Within PET-OMat-S (machine-learned potential), NaAlSi (space group P4/nmm) (biaxially strained by -1% in the (110) plane) is found to have an energy relative to the unstrained cell of 0.929 meV/atom and a mean in-plane stress, positive in tension of -0.722 GPa.